Sc2TiN3 [P-3m1, trigonal] was studied in DFT-r2SCAN, where its volume equals 10.6 Å3/atom.
Hf4TiC5 [R-3m] was studied in DFT-r2SCAN, where its volume equals 12.0 Å3/atom.
Within DFT-r2SCAN, Ba2HfTiO6 [P4/mmm] is found to have a volume of 13.6 Å3/atom.
Tm3Al5O12 garnet was studied in HSE06+D3, where its volume equals 10.3 Å3/atom.
Ta6Mo [C2/m] was studied in DFT-r2SCAN, where its volume equals 17.6 Å3/atom.
HfNiGa [P-62m, hexagonal] was studied in DFT-r2SCAN, where its volume equals 15.1 Å3/atom.
Within DFT-r2SCAN, Ti2Sn3O10 [Cmm2, orthorhombic] is found to have a volume of 11.4 Å3/atom.
Within HSE06+D3, chalcopyrite BeGeP2 is found to have a volume of 16.8 Å3/atom.
Within DFT-r2SCAN, CuMn2O6 [P-31m, trigonal] is found to have a volume of 9.3 Å3/atom.
Within DFT-r2SCAN, Ni2AlP [P21/c, monoclinic] is found to have a volume of 12.2 Å3/atom.
Ca2IrPdI [P-6m2, hexagonal] was studied in DFT-r2SCAN, where its volume equals 26.9 Å3/atom.
NaGaS2 [I-42d, tetragonal] was studied in r2SCAN+rVV10, where its volume equals 22.3 Å3/atom.